DFT results

The removal of one surface atom as H2O(g) on initially adsorbate-free β-Ga2O3(010) surface in a rearranged configuration, at an adsorbed HCl loading of 15.3/nm² (1.37 nm² surface cell) was studied in rev-vdW-DF2//r2SCAN+rVV10 (remark: not checked against measurements; a rebuilt layer, which a real surface needn't reach; an upper bound), where its removal energy (at the easiest site found, with any ligands taken from the surface) equals 0.95 eV.